Calculated properties

We ran PBEsol on LiAgSb₂O₄ [No. 6] (remark: doubtful: the cell and its end members may not have kept one structure) and found that its ΔE_mix vs. P21/m LiSbO₂ and P21/m AgSbO₂ is 7.136 meV/atom.